DFT results

compound; symmetry; functional; atomic volume [Å3/atom]
K2ThSnS4 (potassium thorium tin sulfide); P2/m, No. 10; DFT-PBEsol; 27
InGa5Sb6 (indium gallium antimonide); P3m1, No. 156; r2SCAN+D3(BJ)+SOC; 29
RaBaSrSe3 (radium barium strontium selenide); C2/m, No. 12; DFT-HSE06; 36
Cu2CaSnSe3S; Cm, No. 8; PET-OMat-S (machine-learned potential); 25